Calculations on the gas-phase ligand exchange Si(CH3)3(N(CH3)2) + GeH4 → SiH(CH3)2(N(CH3)2) + GeH3CH3 with PW6B95-D3(BJ)//ωB97X-D3(BJ) (remark: not checked against measurements) yield a ΔH_rxn at 298 K of 18.2 kJ/mol.
With r2SCAN-D4//ωB97X-D3(BJ), we obtain for the gas-phase protolysis GaF3 + (CH3)2NNH2 → Ga(CH3N(CH3)NH)F2 + HF a ΔH_rxn at 298 K of 29.1 kJ/mol.
With PW6B95-D3(BJ)//ωB97X-D3(BJ), we obtain for the gas-phase insertion SiH2I2 + SiF2 → SiH2ISiF2I a ΔH_rxn at 298 K of -130.1 kJ/mol.
Calculations on the gas-phase protolysis Co(EtCp)2 + N2H4 → Co(NH2NH)(EtCp) + EtCpH (EtCpH: 1-ethylcyclopentadiene) with r2SCAN-D4//ωB97X-D3(BJ) (remark: the same calculation in ωB97M-V missed its lab check on transition metals' reaction enthalpies) yield a ΔH_rxn at 298 K of 101.3 kJ/mol.
With ωB97M-V//ωB97X-D3(BJ), we obtain for the gas-phase abstraction Al(C2H5)3 + CF3 → Al(C2H4)(C2H5)2 + CHF3 a ΔH_rxn at 298 K of -85.4 kJ/mol, a Gibbs free energy of the products relative to the reactants at 100 °C and 1 bar of -82.3 kJ/mol, a Gibbs free energy of the products relative to the reactants at 200 °C and 1 bar of -82.1 kJ/mol, a Gibbs free energy of the products relative to the reactants at 300 °C and 1 bar of -82.2 kJ/mol and a Gibbs free energy of the products relative to the reactants at 400 °C and 1 bar of -82.4 kJ/mol.
With PBE0-D3(BJ)//ωB97X-D3(BJ), we obtain for the insertion reaction VCl4 + SiF2 → V(SiClF2)Cl3 in the gas phase (remark: the same calculation in ωB97M-V missed its lab check on transition metals' reaction enthalpies) a ΔH_rxn at 298 K of -127.9 kJ/mol.
With r2SCAN-D4//ωB97X-D3(BJ), we obtain for the gas-phase oxidative addition of HBr to PtCl2(CO) to form PtHBrCl2(CO) (remark: the same calculation in ωB97M-V missed its lab check on transition metals' reaction enthalpies) a ΔH_rxn at 298 K of -39.0 kJ/mol.
With r2SCAN-D4//ωB97X-D3(BJ), we obtain for the gas-phase protonolysis Rh(hfac)(CO)2 + H2O2 → Rh(OOH)(CO)2 + Hhfac (Hhfac: hexafluoroacetylacetone (enol), hfac: hexafluoroacetylacetonate) (remark: the same calculation in ωB97M-V missed its lab check on transition metals' reaction enthalpies) a ΔH_rxn at 298 K of 86.7 kJ/mol.
With r2SCAN-D4//ωB97X-D3(BJ), we obtain for the gas-phase reaction MoO2(acac)2 + SiH(NH2)3 → MoH(O)(OSi(NH2)3)(acac)2 (second reactant: a molecular model of a hydride on nitride; surface modeled: silicon nitride; acac: acetylacetonate) (remark: not checked against measurements; a species has a lower, rearranged form) a ΔH_rxn at 298 K of -35.9 kJ/mol.
Calculations on the gas-phase silylation InCl3 + Si2Cl6 → In(SiCl3)Cl2 + SiCl4 with ωB97M-V//ωB97X-D3(BJ) (remark: not checked against measurements) yield a ΔH_rxn at 298 K of -25.9 kJ/mol, a Gibbs free energy of the products relative to the reactants at 100 °C and 1 bar of -28.7 kJ/mol, a Gibbs free energy of the products relative to the reactants at 200 °C and 1 bar of -29.7 kJ/mol, a Gibbs free energy of the products relative to the reactants at 300 °C and 1 bar of -30.7 kJ/mol and a Gibbs free energy of the products relative to the reactants at 400 °C and 1 bar of -31.7 kJ/mol.
Calculations on the gas-phase ligand exchange ScHBr2 + BH3 → ScH2Br + BH2Br with PW6B95-D3(BJ)//ωB97X-D3(BJ) (remark: not checked against measurements) yield a ΔH_rxn at 298 K of 139.2 kJ/mol.
With PW6B95-D3(BJ)//ωB97X-D3(BJ), we obtain for gas-phase protolytic ligand exchange between IrCl3 and HN(CH3)2 forming Ir(N(CH3)2)Cl2 and HCl (remark: the same calculation in ωB97M-V missed its lab check on transition metals' reaction enthalpies; strong spin-orbit coupling is left out) a ΔH_rxn at 298 K of -61.9 kJ/mol.
Calculations on the gas-phase abstraction reaction of O atoms with Al(CH3)2Cl to give Al(CH2)(CH3)Cl and OH with r2SCAN-D4//ωB97X-D3(BJ) yield a ΔH_rxn at 298 K of -38.0 kJ/mol.
With PBE0-D3(BJ)//ωB97X-D3(BJ), we obtain for the gas-phase protolysis MnCp2 + HI → MnCpI + CpH (remark: the same calculation in ωB97M-V missed its lab check on transition metals' reaction enthalpies; a ground state's spin is unsure) a ΔH_rxn at 298 K of -70.7 kJ/mol.
With CCSD(T)//ωB97X-D3(BJ), we obtain for the gas-phase protolysis TaH2(CH3)Cl2 + H2 → TaH3Cl2 + CH4 (remark: the same calculation in ωB97M-V missed its lab check on transition metals' reaction enthalpies) a ΔH_rxn at 298 K of -21.3 kJ/mol.
With ωB97M-V//ωB97X-D3(BJ), we obtain for the bimolecular gas-phase exchange Al(C2H5)F2 + Zn(C2H5)2 → Al(C2H5)2F + Zn(C2H5)F (remark: not checked against measurements) a ΔH_rxn at 298 K of 74.9 kJ/mol, a Gibbs free energy of the products relative to the reactants at 100 °C and 1 bar of 75.5 kJ/mol, a Gibbs free energy of the products relative to the reactants at 200 °C and 1 bar of 75.6 kJ/mol, a Gibbs free energy of the products relative to the reactants at 300 °C and 1 bar of 75.7 kJ/mol and a Gibbs free energy of the products relative to the reactants at 400 °C and 1 bar of 75.8 kJ/mol.
Calculations on the gas-phase formation of Mo(CH2CHCH2)3(NH2NH) and CH3CHCH2 from Mo(CH2CHCH2)4 and N2H4 by protonolysis with ωB97M-V//ωB97X-D3(BJ) (remark: this method missed its lab check on transition metals' reaction enthalpies) yield a ΔH_rxn at 298 K of -45.7 kJ/mol, a Gibbs free energy of the products relative to the reactants at 100 °C and 1 bar of -56.1 kJ/mol, a Gibbs free energy of the products relative to the reactants at 200 °C and 1 bar of -58.8 kJ/mol, a Gibbs free energy of the products relative to the reactants at 300 °C and 1 bar of -61.4 kJ/mol and a Gibbs free energy of the products relative to the reactants at 400 °C and 1 bar of -64.1 kJ/mol.
Calculations on the gas-phase ligand exchange Mo((CH3)3CN)2Cl2 + AlH3 → MoH((CH3)3CN)2Cl + AlH2Cl with PBE0-D3(BJ)//ωB97X-D3(BJ) (remark: not checked against measurements) yield a ΔH_rxn at 298 K of -35.0 kJ/mol.
Calculations on the gas-phase oxidative addition of HBr to Pt(CH3)2(CO)2 to form PtH(CH3)2Br(CO)2 with r2SCAN-D4//ωB97X-D3(BJ) (remark: the same calculation in ωB97M-V missed its lab check on transition metals' reaction enthalpies; the path may end in a higher isomer of the product) yield a ΔH_rxn at 298 K of -5.5 kJ/mol.
With r2SCAN-D4//ωB97X-D3(BJ), we obtain for the vapor-phase protonolysis of Ti(CH3CH(CH3)O)4 with HCl, yielding Ti(CH3CH(CH3)O)3Cl + CH3CH(CH3)OH (remark: the same calculation in ωB97M-V missed its lab check on transition metals' reaction enthalpies) a ΔH_rxn at 298 K of -30.6 kJ/mol.
With PBE0-D3(BJ)//ωB97X-D3(BJ), we obtain for the gas-phase ligand exchange NbH2Cl3 + AlH3 → NbH3Cl2 + AlH2Cl (remark: not checked against measurements) a ΔH_rxn at 298 K of -32.0 kJ/mol.
Calculations on the gas-phase formation of W(OH)3Br2 and HBr from W(OH)2Br3 and H2O by protonolysis with CCSD(T)//ωB97X-D3(BJ) (remark: the same calculation in ωB97M-V missed its lab check on transition metals' reaction enthalpies; strong spin-orbit coupling is left out) yield a ΔH_rxn at 298 K of 13.0 kJ/mol.
Calculations on the gas-phase formation of Si(CH3)3(OCH2CH3) and H2 from SiH(CH3)3 and CH3CH2OH by protonolysis with PW6B95-D3(BJ)//ωB97X-D3(BJ) yield a ΔH_rxn at 298 K of -96.3 kJ/mol.
With ωB97M-V//ωB97X-D3(BJ), we obtain for the gas-phase ligand exchange MoO2(acac)2 + SiH3N(CH3)2 → MoO2(N(CH3)2)(acac) + SiH3OC(CH3)(CHC(CH3)(O)) (acac: acetylacetonate) (remark: not checked against measurements) a ΔH_rxn at 298 K of 54.5 kJ/mol, a Gibbs free energy of the products relative to the reactants at 100 °C and 1 bar of 49.6 kJ/mol, a Gibbs free energy of the products relative to the reactants at 200 °C and 1 bar of 48.5 kJ/mol, a Gibbs free energy of the products relative to the reactants at 300 °C and 1 bar of 47.5 kJ/mol and a Gibbs free energy of the products relative to the reactants at 400 °C and 1 bar of 46.5 kJ/mol.